{"compound": "HfGeSi4N8", "space_group": "I-4", "method": "DFT (PBEsol)", "maximum zone-centre vibrational frequency of the computational cell [cm⁻¹]": 931.8}
{"compound": "scheelite-type LuVO4", "method": "DFT (PBE)", "maximum zone-centre vibrational frequency of the computational cell [cm⁻¹]": 806.9}
{"compound": "TlInS2", "space_group": "I222", "method": "vdW-DF", "maximum zone-centre vibrational frequency of the computational cell [cm⁻¹]": 286.1}
{"compound": "ordered Hf0.25Zr0.25Ti0.5O2", "space_group": "I-4", "method": "MACE-MPA-0+D3(BJ) (machine-learned potential)", "maximum zone-centre vibrational frequency of the computational cell [cm⁻¹]": 755.2}